bare RuAl(110), C atom (bonded to O and Cr; one of 2 alike) of intact adsorbed Cr(CO)6, coverage 1.00 per nm² by r2SCAN on r2SCAN+rVV10 geometries (remark: at best metastable, as a reacted form is lower) => Bader charge of C (ground state) 0.95 e, Bader charge of C (with the core hole, counting its charge) 0.29 e, adsorbate's gain of Bader electrons with the core hole (which overstates the charge transfer) 0.93
bare Ir(111), reaction F* + SiF3* → SiF4 (ligand's removal by a reducing agent's fragment; following SiF4 → SiF3* + F*; the grafted Si is bonded to one Ir of the surface), 1.02 nm² cell by r2SCAN+rVV10 (remark: not checked against measurements) => reaction energy (to the separated products) -0.23 eV, reaction energy (to the adsorbed products, before desorption) -0.57 eV, desorption energy of the gaseous product 0.35 eV
amorphous In-Ga-Zn-O (In:Ga:Zn = 3:1:2), O atom (of those within 4 Å) whose 1s level changes most at an O vacancy holding one H (charge -1; with two electrons trapped on metals) by LAK ΔSCF on r2SCAN geometries (remark: not checked against measurements; a learned potential made the glass; most sites may ionize in a larger cell; some sites include a lasting rearrangement of the glass; most sites are probably less stable than at charge +1) => scatter (1σ) of the core-level O 1s binding-energy shift (over 10 sites) 0.48 eV
single Mo atom on suspended single-layer 1H-TaS2 with one V_S in the top face, where the adatom comes to rest after approaching the upper face by rev-vdW-DF2 => Bader charge of Mo 0.33 e, Hirshfeld moment of Mo 0.00 μB, net spin moment 0 μB, shortest Mo-S distance 2.37 Å, shortest Mo-Ta distance 2.52 Å
cubic SrTiO3, interstitial Ta atom (Ta_i) by DD-RSH-CAM (remark: a lower state may be missing; spin-orbit coupling matters here, and is left out; less sure for a partly filled d or f shell; an unsure finite-size correction; a charge may not be stable; this method missed its lab check) => transition level above valence band (+5/+4) 3.84 eV, transition level below conduction band (+5/+4) 0.42 eV
aqueous conversion of [WO2(C2H4O2)2(OH)2] (distorted octahedral, singlet, ligand bound by 2 carboxyl O, protonated at carboxyl O ×2) to [WO(C2H3O2)(C2H4O2)(OH)3] (octahedral, singlet, ligand bound by 2 carboxyl O, protonated at carboxyl O), balanced by liquid water; ligand, in any protonation state: acetate by r2SCAN-D4/SMD//B3LYP-D4 with no outer waters (remark: not checked against measurements) => standard Gibbs energy change at 25 °C 5.2 kJ/mol
Si(100)-(2×1) with one Cl on each dimer atom and adsorbed SiH3Cl, associative (non-dissociative) adsorption at 0.85 nm⁻² by r2SCAN+rVV10 => net Bader charge on the adsorbate 0.00 e, vacuum level shift on adsorption 0.00 eV
α-Ga2O3, S on the O site (SO) by DFT-r2SCAN (remark: this charge state isn't settled) => distance from the S atom to its nearest neighbour, O (charge +6) 1.53 Å, displacement of the S atom from the lattice site (charge +6) 1.37 Å, distance from the S atom to its nearest neighbour, O (charge +5) 1.53 Å, displacement of the S atom from the lattice site (charge +5) 1.45 Å, distance from the S atom to its nearest neighbour, Ga (charge 0) 2.15 Å, displacement of the S atom from the lattice site (charge 0) 0.09 Å
amorphous In-Ga-Zn-O (In:Ga:Zn = 1:1:2), O atom (bonded to 1 In, 1 Ga and 2 Zn at 1.82 to 2.24 Å), defect-free, melt-quenched sample 4 by LAK on r2SCAN geometries (remark: such values missed their lab check; a learned potential made the glass) => quadrupole coupling C_Q of ¹⁷O 3.13 MHz
(01-12) GaF3 with one additional GaF3 unit, reaction Ga(acac)* + F* + Sn(acac)2(g) → Ga(acac)2* + SnF(acac)(g) at the added Ga atom (originally bonded to 6 F), cell area 2.01 nm² by ωB97M-V//r2SCAN+rVV10 (remark: not checked against measurements; a state may be metastable) => reaction energy of the ligand's uptake -1.02 eV
single bismuth adatom on suspended monolayer PtSe2 (1T polytype) without defects, adsorption configuration, supercell of 48 atoms excluding the adatom by r2SCAN+rVV10 => highest filled level relative to the vacuum (on the atom's side) -5.07 eV, lowest empty level relative to the vacuum (on the atom's side) -4.57 eV
amorphous SiO2 film surface with an areal OH density of 4.1/nm², tricarbonyl(1,3-cyclohexadiene)ruthenium adsorbed on a full inhibitor layer of butylphosphonic acid (bound by BuPO3H2 + OH* → PC4H10O3* + H2O; 3.4 per nm²), supercell area of 1.45 nm² by transition-state theory on optB88-vdW//r2SCAN+rVV10 (remark: not checked against measurements; one patch of a glass that a learned potential made; the slab has a lower form; with estimated vibrations) => Arrhenius activation energy of molecular desorption (250 °C) 0.77 eV, log10 of the rate constant of molecular desorption in s⁻¹ (150 °C) 8.8, log10 of the rate constant of molecular desorption in s⁻¹ (250 °C) 10.6, log10 of the rate constant of molecular desorption in s⁻¹ (350 °C) 11.8
gas-phase dissociative electron attachment e⁻ + AsH2(NMe2) → AsH(NMe2) + H⁻ by r2SCAN-D4//ωB97X-D3(BJ) (remark: not checked against measurements) => thermochemical threshold energy at 0 K 2.06 eV
isolated neutral Ca–Ga atom pair, lowest unrestricted SCF solution located by scalar-relativistic r2SCAN => net number of unpaired spins (1.1 Å apart) 1, net number of unpaired spins (1.2 Å apart) 1, net number of unpaired spins (1.3 Å apart) 1, net number of unpaired spins (1.4 Å apart) 1, net number of unpaired spins (1.5 Å apart) 1, net number of unpaired spins (1.6 Å apart) 1
clean (100) surface of TiN, reaction [C4H9S]* + Ru(EtCp)2 → EtCp* + [C4H9S]Ru(EtCp) (Ru(EtCp)2 = bis(ethylcyclopentadienyl)ruthenium) at a full inhibitor layer of butanethiol (bound by BuSH → C4H9S* + ½ H2; 5.6 per nm²), less one molecule per cell,, supercell area of 1.78 nm² by r2SCAN+rVV10 (remark: not checked against measurements; from a constrained structure, not a true saddle; the reference layer relaxed to a lower form) => transition-state energy (relative to the separated reactants) 4.22 eV, activation barrier (from the adsorbed state) 4.84 eV
hydroxylated α-Al2O3(0001) surface with 15.3 bridging OH groups per nm², band of the rock of CH3 bonded to O (6 modes per cell) at the reacting site after the step O-H* + Hf(OMe)4 → O-Hf(OMe)3* + MeOH, simulation cell of 1.4 nm² by DFT-PBEsol (remark: not checked against measurements; the product may have lower forms; rough, from few k-points) => infrared intensity (per cell, summed over both in-plane directions) 180 km/mol